Formula, Case, Functional, Remark, Result
"freestanding (010)-oriented Hf0.5Zr0.5O2 thin film 7 cation layers thick, cut from the ferroelectric orthorhombic Pca2_1 phase", "polar axis c, Hf and Zr in alternate planes, bare", r²SCAN+rVV10, not checked against measurements, unsigned cation–anion polar displacement along the film normal at mid-thickness 0.004 Å
"freestanding (001)-oriented HfO2 thin film 6 cation layers thick, cut from the ferroelectric orthorhombic Pca2_1 phase", "polar axis c, 1×2 cell, with 3 × (F⁻ added on the positive face and O replaced by F on the negative face) per 52 Å² cell", r²SCAN+rVV10, not checked against measurements; it may have no barrier to the lower form; only metastable, absolute in-plane polar displacement of the cations with respect to the anions at mid-film 0.041 Å